Calculated properties

the aqueous cleavage of the Si-O bond of Si(OSiH3)F2-OSiH3 (a cluster model of SiO2) by HF2⁻, 2 further explicit waters, etchant at 1 mol/L, associative path / DLPNO-CCSD(T)/CBS//B3LYP-D4 plus ωB97M-V/SMD solvation (remark: this method missed its lab check; in ωB97M-V/SMD it lies below a neighboring minimum, so is no barrier from that side) / ΔG‡ for H transfer via TS3 measured from the separated reactants at 25 °C: 28.2 kJ mol⁻¹
silicon carbodiimide nitride (Si2CN4) [Aea2, orthorhombic], Re_C center / DD-RSH-CAM (remark: the carriers may be the host's own; a charge may not be stable; a further charge may be stable) / most positive stable charge state: 3 e
gallium monoarsenide (GaAs), V_As–Zn_Ga center, net spin moment: 0 μB for charge +2, 1 μB for charge +1 / r²SCAN (remark: one charge is never the lowest (negative U); this method missed its lab check) / double donor level (2+/1+) above Ev: 0.23 eV / double donor level (2+/1+) below Ec: 0.72 eV
a free-standing (-111) film of 6 cation layers cut from monoclinic (P21/c) Hf0.5Zr0.5O2, Hf and Zr in alternate planes, bare, doped with 2 Lu for Hf and 1 O vacancy per 44 Å² cell, dopants in the second cation layer / r2SCAN on r2SCAN+rVV10 geometries (remark: not checked against measurements; includes a move of the O vacancy to the surface) / energy of solution of Lu from cubic bixbyite Lu2O3, releasing monoclinic HfO2: 0.214 eV per Lu / doping-induced change in the vacuum level difference (dopant-side surface minus opposite surface): -0.75 eV
a-InGaZnO (In:Ga:Zn = 3:2:1), In atom (bonded to 7 O; to 6 O without the defect; 2.65 Å from the defect) at interstitial H (charge +1; as a hydroxyl; nearest metals In at 2.6 Å, In at 2.7 Å, In at 2.7 Å, Ga at 2.8 Å and In at 3.0 Å) / LAK on r2SCAN geometries (remark: such values missed their lab check, which had only other elements; a learned potential made the glass; the sign means little, as η is near 1) / C_Q (e²qQ/h) of ¹¹⁵In: 276 MHz
B_Ti substitutional defect in amorphous Ti47N33O20, averaged over sites / r²SCAN (remark: not checked against measurements; a learned potential made the glass) / substitutional defect formation energy (bulk B and bulk Ti reservoirs): 3.06 eV
NF3/Ni(111), clean surface, molecular adsorbate, areal density 1.20 nm⁻² / r2SCAN+rVV10 (remark: this method missed its lab check; at best metastable, as a reacted form is lower in r2SCAN+rVV10) / adsorption energy, defined as E(adsorbate/surface) − E(surface) − E(free adsorbate): -0.43 eV
a-In-Zn-O (cation ratio In:Zn = 1:5), 11 O atoms (those within 4 Å of the defect) at an O vacancy (charge 0; the missing O was bonded to 4 Zn; nearest metals Zn at 1.6 Å, Zn at 1.8 Å, Zn at 1.8 Å, Zn at 2.2 Å and Zn at 2.7 Å) / r²SCAN (remark: not checked against measurements; a learned potential made the glass; it may ionize in a larger cell) / average initial-state O 1s core-level binding energy shift relative to the same atoms in the defect-free structure: 0.05 eV
ordered Hf0.5Zr0.5O2 [Pc, monoclinic], W_Hf–Si_Hf center, polar orthorhombic phase, Hf and Zr in alternate (001) planes, charge 0, spin 1, about C1 symmetry, nucleus: O with 1 W at 2.08 Å, 2 Zr at 2.15 to 2.23 Å and 1 Hf at 2.24 Å, 2.08 Å from the atom with the most spin / HSE06 / ¹⁷O principal hyperfine coupling constant (smallest in magnitude): 1.13 MHz / intermediate-magnitude principal value of the ¹⁷O hyperfine tensor: -1.99 MHz / ¹⁷O HFC principal value Aii (greatest in magnitude): 5.56 MHz / core correction A1c to the ¹⁷O Fermi-contact hyperfine coupling: 1.40 MHz
adsorbed atomic N on an α-cristobalite SiO2(101) slab with 4.9 OCH3 groups per nm², coverage 0.61 per nm², reacted: NH2 (with H2 from the surface, on C) / RPBE-D3//r2SCAN+rVV10 (remark: not checked against measurements; other products may be lower) / reactive chemisorption energy, gas-phase reference (negative = exothermic): -3.42 eV
aqueous Si-Si bond cleavage of SiF2-Si by HF plus H3O⁺, ten-atom silicon cage capped with H, edge site, as on the (100) face (cluster model), microsolvated by 3 additional H2O, c(preassociated etchant) = 1 mol/L, competing associative path, not the lowest path found / ωB97M-V/C-PCM//B3LYP-D4 (remark: this method missed its lab check) / free energy of activation ΔG_act (25 °C, max. rise from reactants or any prior minimum): 121.9 kJ mol⁻¹
PF2(ads) → PF(ads) + F(ads) on the Rh(100) surface / r2SCAN+rVV10//rev-vdW-DF2 (remark: not checked against measurements) / surface reaction energy ΔE, each adsorbate in its own cell: -0.77 eV
amorphous In-Ga oxide (In:Ga = 2:1), In atom (neighbours O at 2.10, 2.11, 2.17, 2.27 and 2.35 Å; H at 1.89 Å; nearest metal Ga at 3.16 Å; 1.89 Å from the defect) at an O vacancy holding one H (charge +1; as H on metal; the missing O was bonded to 3 In and 1 Ga; nearest metals In at 2.2 Å, In at 2.2 Å, In at 2.2 Å, Ga at 2.3 Å and Ga at 4.0 Å) / r²SCAN (remark: not checked against measurements; a learned potential made the glass; without the cell's charged background, about 0.2 eV higher per unit of positive charge; with the core hole its sign may differ) / initial-state indium 1s core-electron binding energy minus its mean value in the film without defects: 0.18 eV / change in the atom's initial-state In 1s binding energy on introducing the defect: 0.38 eV
tungsten monocarbide (WC) [P-6m2, hexagonal], Fe_W center / r²SCAN / net Bader charge of iron: 0.75 e / local magnetic moment on Fe: 1.75 μB / defect relaxation volume: -3.3 Å^3 / closest Fe-C contact: 2.20 Å / closest Fe-W contact: 2.80 Å
V_O near the orthorhombic Hf0.5Zr0.5O2(100)/amorphous SiO2 interface, at a depth of 1.8 Å in orthorhombic Hf0.5Zr0.5O2, measured from interface 1 / r²SCAN (remark: one site in one model; a metastable level in HSE06; the same calculation in HSE06 missed its lab check) / ε(+1/0) above the valence band of orthorhombic-phase Hf0.5Zr0.5O2: 3.32 eV / ε(0/-1) above the valence band of orthorhombic-phase Hf0.5Zr0.5O2: 4.43 eV / ε(-1/-2) above the valence band of orthorhombic-phase Hf0.5Zr0.5O2: 4.23 eV
am-InGaZnO4, O atom (neighbours Ga at 1.85 Å (which has 3 O), Zn at 1.91 Å (3 O), Zn at 1.98 Å (4 O); 2.87 Å from the defect) at an O vacancy holding one H (charge 0; as H on metal; the missing O was bonded to 2 Ga and 2 Zn; nearest metals Zn at 1.7 Å, Zn at 2.0 Å, Ga at 2.2 Å, Ga at 2.4 Å and Zn at 3.4 Å) / LAK on r2SCAN geometries (remark: a learned potential made the glass; this form is never the stable one in HSE06) / local s spin magnetization inside the PAW sphere: 0.006 electrons / spin-up minus spin-down p occupancy of the atom's PAW sphere: 0.059 electrons
monoclinic hafnium(IV) oxide [P21/c, monoclinic], V_O–Lu_Hf center, 0 charge state, spin-1/2, at the O site with 3 Hf neighbors at an average distance of 2.08 Å, near-C1 symmetry / r2SCAN on HSE06 geometries / total hafnium spin population: 0.52 electrons / total lutetium spin population: 0.15 electrons / total oxygen spin population: 0.33 electrons
reaction Al(CH3)3* → Al(CH3)2* + CH3* on Al/Cu-terminated η2-CuAl(001) (axes b < c < a) / harmonic transition-state theory on rev-vdW-DF2 (remark: this method missed its lab check on barriers) / 200 °C forward rate constant, log10(k/s⁻¹): 12.3 / 300 °C forward rate constant, log10(k/s⁻¹): 12.4 / 400 °C forward rate constant, log10(k/s⁻¹): 12.4 / base-10 logarithm of the per-site reverse rate constant in s⁻¹ at 300 °C and unit coverages: 9.2 / reactive sticking coefficient at 300 °C (log10): 0.0
zirconium disilicide (ZrSi2) [Cmcm, orthorhombic], Cl_i diffusion, parallel to [100], the direction of highest diffusivity, in Cl2 gas at 1 bar, treated as a dilute solid solution with no compound phases, at equilibrium Cl replaces one Si and pushes it off its site / PBEsol + harmonic transition-state theory on rescaled r2SCAN geometries and vibrations (remark: not checked against measurements; one saddle of the network is mostly a move of host atoms, with an assumed prefactor; reaching this path from the most stable site may cost more) / common logarithm of the permeability coefficient in atoms per metre per second at 100 °C: -51.1 / common logarithm of the permeability coefficient in atoms per metre per second at 400 °C: -20.5 / common logarithm of the permeability coefficient in atoms per metre per second at 800 °C: -6.2
hafnium(IV) silicate (HfSiO4) [I41/amd, tetragonal], P_Si–F_O center, charge -1, spin 1/2, about C1 symmetry, nucleus: Hf with 8 O at 2.04 to 2.29 Å, 3.46 Å from the atom with the most spin / r2SCAN on HSE06 geometries (remark: this charge is never the stable one) / spin density integrated over the atom's Voronoi cell: 0.005 electrons
product complex of the gas-phase protolysis Ru(CH3)Cp(CO)2 + CH3OH → Ru(CH3O)(CH3)(CO)2 + CpH, singlet spin state / r2SCAN-D4//ωB97X-D3(BJ) (remark: not checked against measurements) / enthalpy relative to the separated reactants at 298 K: 77.8 kJ mol⁻¹
cubic diamond (carbon), Ca_C center, charge state -2 / r2SCAN + T-matrix (remark: not checked against measurements) / lowest phonon scattering resonance frequency (sharp or broad) from phase-shift analysis: 4.2 THz
the reaction Ru(acac)2(CO)2* → Ru(acac)(CO)2* + acac* on Ru(10-15) precovered with 8.9 H per nm², 1.69 nm² cell, acac: acetylacetonate / rev-vdW-DF2 (remark: this method missed its lab check on clean surfaces' barriers; the barrier may be too high, as the path starts above the reactants' lowest state; the clean surface was searched harder than the layer; DFT didn't follow the whole path; it binds differently on the clean surface; the clean surface's value is doubtful) / change in transition-state energy from the clean surface, with both energies relative to the gas: 1.35 eV
S_O near the amorphous Al2O3/MoS2 monolayer heterointerface, site in the amorphous Al2O3 film, 3.6 Å off interface 1, CN = 3 (Al) / r2SCAN+rVV10 (remark: one site in one model; includes a wider rearrangement of the stack; not converged with the cell's size; the same calculation in HSE06 missed its lab check) / effective electron correlation energy, U_eff, of the defect in charge state +1: -0.33 eV
a-InGaZnO (In:Ga:Zn = 1:1:2), O atom (bonded to 2 In and 2 Ga; 3.94 Å from the defect) at an O vacancy with one H 2.1 Å away (charge -1; as H on metal; the missing O was bonded to 2 Ga and 1 Zn; the metals nearest to the vacant site are Ga at 1.4 Å, Ga at 1.4 Å, Zn at 2.1 Å, In at 3.1 Å and Zn at 3.1 Å) / LAK on r2SCAN geometries (remark: such values missed their lab check; a learned potential made the glass; metals trap two of the electrons, and in HSE06 such forms are almost never as stable as charge +1) / ¹⁷O quadrupolar coupling constant C_Q: 3.70 MHz
gaseous SiF3(OEt), name: ethoxytrifluorosilane / G0W0@ωB97X-D3(BJ)//ωB97X-D3(BJ) / binding energy of occupied level 7 counted down from the HOMO, degenerate levels counted once: 16.1 eV / binding energy of occupied level 8 counted down from the HOMO, degenerate levels counted once: 16.3 eV / binding energy of occupied level 9 counted down from the HOMO, degenerate levels counted once: 16.9 eV / binding energy of occupied level 10 counted down from the HOMO, degenerate levels counted once: 17.2 eV / binding energy of occupied level 11 counted down from the HOMO, degenerate levels counted once: 18.3 eV / binding energy of occupied level 12 counted down from the HOMO, degenerate levels counted once: 18.4 eV
amorphous Ga-Zn oxide (Ga:Zn = 1:1), O atom (bonded to 1 Ga and 3 Zn; 3.93 Å from the defect) at interstitial H (charge -1; as a hydroxyl; nearest metals Zn at 2.6 Å, Ga at 2.6 Å, Zn at 2.7 Å, Zn at 2.8 Å and Ga at 2.9 Å) / r²SCAN (remark: not checked against measurements; a learned potential made the glass; metals trap two of the electrons; without the cell's charged background, about 0.2 eV higher per unit of positive charge; with the core hole its sign may differ) / initial-state oxygen 1s core-electron binding energy minus its mean value in the film without defects: 0.28 eV / change in the atom's initial-state O 1s binding energy on introducing the defect: -0.03 eV
dinickel silicide (Ni2Si) [Pnma, orthorhombic], Na_i diffusion, short axis b, intermediate axis a, long axis c / optB86b-vdW on r2SCAN geometries (remark: not checked against measurements; the whole cell distorts, so it may depend on the cell's size) / migration energy along [010]: 1.26 eV / activation energy for migration in three dimensions: 1.71 eV / solution energy at the highest saddle point, relative to bulk Na: 6.30 eV
Ta2AlC [P63/mmc], V migration by the interstitial mechanism / r²SCAN / μ(V) at the transition state: 1.78 μB / V_rel (saddle point): 14.3 Å^3 / d_min(V-Al) at the TS: 2.42 Å / d_min(V-Ta) at the TS: 2.60 Å
fluorine solute at the Σ7 CSL symmetric tilt boundary (321)[-111] in fcc copper, most stable interstitial site, solute coverage of 1 atom per 0.96 nm² / r²SCAN (remark: this method missed its lab check) / segregation energy relative to a substitutional site in bulk Cu (negative = favorable segregation): -0.80 eV
monoclinic ZrO2 [P21/c], vanadium (V, which isn't a vacancy) on Zr's site, charge -2, spin 3/2, about C1 symmetry, nucleus: O with 2 Zr at 1.97 to 2.09 Å and 1 V at 2.05 Å, 2.05 Å from the atom with the most spin / DD-PBE0 on HSE06 geometries / a_iso(¹⁷O): 3.03 MHz / anisotropic part b of the ¹⁷O hyperfine interaction (A∥ = a_iso + 2b): -0.70 MHz / eQV_zz/h at the ¹⁷O nucleus: 0.33 MHz / spin density integrated over the atom's Voronoi cell: 0.039 electrons
4H-carborundum, O_i–Mg_Si center, 4H polytype, charge +1, spin 1/2, on the quasi-cubic site of Si, about C1 symmetry, nucleus: Si with 4 C at 1.86 to 1.90 Å, 1.87 Å from the atom with the most spin / HSE06 / spin density integrated over the atom's Voronoi cell: 0.004 electrons / integrated s spin density inside the atomic PAW sphere: -0.003 electrons / site-projected net spin of p character (PAW sphere): -0.008 electrons / Nd↑ − Nd↓ in the atom's PAW sphere: 0.010 electrons